Calculated properties

amorphous InGaZnO4 (a-InGaZnO4), O atom (bonded to 1 In, 1 Ga and 2 Zn at 1.85 to 2.18 Å), pristine structure from quench run 6 | r2SCAN with semicore states (remark: such values missed their lab check; a learned potential made the glass) | C_Q (e²qQ/h) of ¹⁷O -2.57 MHz
amorphous indium gallium zinc oxide with an atomic ratio of In:Ga:Zn = 2:2:1, O atom (bonded to 1 In, 1 Ga and 1 Zn at 1.83 to 2.06 Å), pristine structure from quench run 3 | LAK on r2SCAN geometries (remark: such values missed their lab check; a learned potential made the glass) | C_Q (e²qQ/h) of ¹⁷O 5.33 MHz
amorphous indium gallium zinc oxide with an atomic ratio of In:Ga:Zn = 1:1:2, O atom (bonded to 1 Ga and 2 Zn; 3.29 Å from the defect) at an O vacancy holding one H (charge +1; as H on metal; the missing O was bonded to 2 In and 2 Zn; nearest metals In at 1.9 Å, Zn at 2.5 Å, In at 2.6 Å, Zn at 3.0 Å and Zn at 3.4 Å) | r2SCAN meta-GGA (remark: such values missed their lab check; a learned potential made the glass) | C_Q (e²qQ/h) of ¹⁷O 4.74 MHz | EFG asymmetry parameter η 0.63
amorphous In-Ga-O with In:Ga = 2:1, O atom (bonded to 2 In and 2 Ga; to 2 In and 1 Ga without the defect; 3.65 Å from the defect) at an O vacancy (charge +2; the missing O was bonded to 1 In and 2 Ga; nearest metals Ga at 2.3 Å, Ga at 2.4 Å, In at 2.4 Å, Ga at 3.1 Å and Ga at 3.1 Å) | LAK on r2SCAN geometries (remark: such values missed their lab check; a learned potential made the glass; the structure isn't a minimum in HSE06; includes a lasting rearrangement of the glass) | C_Q (e²qQ/h) of ¹⁷O 3.44 MHz
amorphous indium gallium zinc oxide with an atomic ratio of In:Ga:Zn = 2:1:1, O atom (bonded to 2 In and 1 Ga; to 3 In and 1 Ga without the defect; 3.72 Å from the defect) at an O vacancy (charge +2; the missing O was bonded to 3 In and 1 Zn; nearest metals Zn at 2.1 Å, In at 2.2 Å, In at 2.8 Å, In at 2.9 Å and Ga at 3.1 Å) | r2SCAN meta-GGA (remark: such values missed their lab check; a learned potential made the glass; includes a lasting rearrangement of the glass) | C_Q (e²qQ/h) of ¹⁷O 4.05 MHz | EFG asymmetry parameter η 0.80
amorphous In-Ga-Zn oxide (In:Ga:Zn = 1:4:1), O atom (bonded to 3 Ga; 2.61 Å from the defect) at interstitial H (charge -1; as H on metal; nearest metals Ga at 1.6 Å, Ga at 1.7 Å, Ga at 2.9 Å, Ga at 3.1 Å and Ga at 3.2 Å) | r2SCAN meta-GGA (remark: such values missed their lab check; a learned potential made the glass; usually not the lowest form at this charge) | C_Q (e²qQ/h) of ¹⁷O 4.95 MHz | EFG asymmetry parameter η 0.33
amorphous indium gallium zinc oxide with an atomic ratio of In:Ga:Zn = 1:3:2, O atom (bonded to 2 Ga and 1 Zn at 1.81 to 2.05 Å), pristine structure from quench run 2 | r2SCAN with semicore states (remark: such values missed their lab check; a learned potential made the glass; the sign means little, as η is near 1) | C_Q (e²qQ/h) of ¹⁷O 4.30 MHz
amorphous Ga-Zn-O with Ga:Zn = 1:2, O atom (bonded to 1 Ga and 2 Zn; 3.35 Å from the defect) at interstitial H (charge -1; as a hydroxyl; nearest metals Zn at 2.5 Å, Zn at 2.7 Å, Zn at 2.8 Å, Ga at 2.9 Å and Ga at 3.0 Å) | HSE06 on r2SCAN geometries (remark: such values missed their lab check; a learned potential made the glass; it may ionize in a larger cell; metals trap two of the electrons, and in HSE06 such forms are almost never as stable as charge +1) | C_Q (e²qQ/h) of ¹⁷O 5.26 MHz
amorphous indium gallium zinc oxide with an atomic ratio of In:Ga:Zn = 5:1:3, O atom (bonded to 3 In and 1 Zn; 3.73 Å from the defect) at interstitial H (charge -1; as H on metal; nearest metals Zn at 1.7 Å, In at 1.7 Å, Zn at 2.5 Å, In at 3.1 Å and In at 3.3 Å) | r2SCAN meta-GGA (remark: such values missed their lab check; a learned potential made the glass; usually not the lowest form at this charge) | C_Q (e²qQ/h) of ¹⁷O 3.21 MHz | EFG asymmetry parameter η 0.51
amorphous indium gallium zinc oxide with an atomic ratio of In:Ga:Zn = 10:1:1, O atom (bonded to 4 In; 2.55 Å from the defect) at an O vacancy holding two H (charge 0; as two H on metals; the missing O was bonded to 2 In, 1 Ga and 1 Zn; nearest metals Ga at 2.2 Å, Zn at 2.2 Å, In at 2.2 Å, In at 2.3 Å and In at 3.6 Å) | HSE06 on r2SCAN geometries (remark: such values missed their lab check; a learned potential made the glass) | C_Q (e²qQ/h) of ¹⁷O 2.07 MHz
amorphous indium gallium zinc oxide with an atomic ratio of In:Ga:Zn = 3:1:1, O atom (neighbours Ga at 1.86 Å (which has 4 O), Ga at 2.06 Å (4 O), In at 2.18 Å (6 O), In at 2.33 Å (6 O); 2.35 Å from the defect) at an O vacancy (charge 0; the missing O was bonded to 1 In and 2 Ga; nearest metals Ga at 1.6 Å, In at 1.7 Å, Ga at 2.4 Å, Zn at 2.6 Å and In at 3.4 Å) | LAK on r2SCAN geometries (remark: such values missed their lab check; a learned potential made the glass) | C_Q (e²qQ/h) of ¹⁷O -2.07 MHz | EFG asymmetry parameter η 0.57
amorphous indium gallium zinc oxide with an atomic ratio of In:Ga:Zn = 4:2:3, O atom (bonded to 2 In and 2 Zn; 2.75 Å from the defect) at an O vacancy holding one H (charge -1; as H on metal; the missing O was bonded to 2 In and 1 Ga; nearest metals Ga at 1.7 Å, In at 2.1 Å, Zn at 2.7 Å, In at 3.4 Å and Zn at 3.5 Å) | r2SCAN meta-GGA (remark: such values missed their lab check; a learned potential made the glass; it may ionize in a larger cell; metals trap two of the electrons, and in HSE06 such forms are almost never as stable as charge +1; includes a lasting rearrangement of the glass; the sign means little, as η is near 1) | C_Q (e²qQ/h) of ¹⁷O -2.23 MHz | EFG asymmetry parameter η 0.96